clean Co(0001) surface, surface Co atom (bonded to 9 Co, and to N of the adsorbate; 0.1 Å above the adsorbate-free surface's top heavy atom; one of 3 alike) beside the adsorbed product of the step Ti(NMe2)4 → Ti(NMe2)3* + NMe2*, coverage 1.19 per nm²
functional: PBEsol ΔSCF on r²SCAN+rVV10 geometries
remark: its lab check passed, but had no case like this; its calibration, in a metal, may not carry over; the product may have lower forms; about the mean of a spin-split line
binding energy of the Co 2p3/2 photoemission line (zero at the Fermi level, calibrated using one measured line): 778.26 eV

amorphous phase of InGaZnO₄ (3 K/ps quench), H atom (neighbours In at 1.78 Å (which has 5 O), In at 2.03 Å (4 O); nearest O at 2.54 and 2.55 Å) at an O vacancy with one H 3.6 Å away (charge -1; as H on metal; the missing O was bonded to 2 In and 1 Zn; the metals nearest to the vacant site are Zn at 1.4 Å, Ga at 1.5 Å, In at 2.4 Å, Zn at 2.9 Å and Zn at 3.5 Å)
functional: LAK on r²SCAN geometries
remark: such values missed their lab check, which had only other elements; a learned potential made the glass; metals trap two of the electrons, and in HSE06 such forms are almost never as stable as charge +1
²H QCC (C_Q): 0.054 MHz
electric field gradient asymmetry parameter: 0.49

alpha-aluminum(III) oxide [R3̄c], interstitial rhodium atom (Rhᵢ), charge +1, spin 1, about S6 symmetry, nucleus: Al with 6 O at 1.83 to 1.98 Å, 3.7 Å from the atom with the most spin, mean of 6 alike
functional: HSE06
remark: the isotropic part lacks core polarization
isotropic ²⁷Al HFCC: 3.08 MHz
²⁷Al anisotropic hyperfine constant b (A∥ = a + 2b): 0.56 MHz

N on O's site in a stack of monoclinic HfO₂(010) between TiN(001) electrodes with 7.5 more O per nm², 7.4 Å from the electrode's outer plane at interface 1, in the monoclinic HfO2, at a site bonded to 3 Hf, 9.4×10¹³ per cm²
functional: LAK
remark: one site in one model; not checked against measurements
formation energy at the Fermi energy of the electrode, using N₂ and O₂ molecules as chemical potential references: 4.45 eV